formula, symmetry, system, experiment, functional, remark, result
rock-salt SrO, Fm-3m, -0.5% uniaxial strain along [110], unstrained SrO (Fm-3m): band gap = 5.8 eV, LDA, -, theoretical bandgap energy 3.05 eV
trigonal CrAu₂O₂, "P-3m1, No. 164", (0001) plane strained biaxially by +0.5%, -, MS-PBEl, doubtful, D(E) averaged from about 0.2 eV below to about 0.2 eV above E_F 0.362 states/eV per atom